DFT results

formula & case & functional & remark & result \\
\hline
gaseous Cu(dmae)2 & name: bis(2-dimethylaminoethoxo)copper & ωB97M-V//ωB97X-D3(BJ) & - & cation relaxation energy (E$_{relaxed}$ − E$_{neutral}$ geometry) -0.58 eV \\
gaseous Co(EtCp)(OH) & name: (ethylcyclopentadienyl)(hydroxo)cobalt & ωB97M-V//ωB97X-D3(BJ) & a ground state's spin is unsure; spin-contaminated & cation relaxation energy (E$_{relaxed}$ − E$_{neutral}$ geometry) -0.38 eV \\
gaseous Ni(allyl)(hfac) & name: (allyl)(hexafluoroacetylacetonato)nickel & ωB97M-V//ωB97X-D3(BJ) & - & change in cation energy upon geometry optimization from the neutral structure (cation rearranges) -0.02 eV; energy change of the anion on relaxation from the neutral geometry -0.37 eV \\
gaseous NbCl5(NCMe) & name: (acetonitrile)pentachloroniobium & ωB97M-V//ωB97X-D3(BJ) & - & cation relaxation energy (E$_{relaxed}$ − E$_{neutral}$ geometry) -0.98 eV; ΔE for relaxation of the anion from the neutral geometry to a weakly bound fragment complex -0.58 eV \\
gaseous Zr(NMe2)3(OSiH3) & name: tris(dimethylamido)(siloxo)zirconium & ωB97M-V//ωB97X-D3(BJ) & - & cation relaxation energy (E$_{relaxed}$ − E$_{neutral}$ geometry) -0.88 eV \\
gaseous V(NtBu)Br3 & name: tribromo(tert-butylimido)vanadium & ωB97M-V//ωB97X-D3(BJ) & - & cation relaxation energy (E$_{relaxed}$ − E$_{neutral}$ geometry) -0.28 eV; energy change of the anion on relaxation from the neutral geometry -0.51 eV \\
gaseous Co(vtms)(CO)(NO) & name: carbonyl(nitrosyl)(vinyltrimethylsilane)cobalt & ωB97M-V//ωB97X-D3(BJ) & spin-contaminated & change in cation energy upon geometry optimization from the neutral structure (cation rearranges) -0.43 eV; energy change of the anion on relaxation from the neutral geometry -0.31 eV \\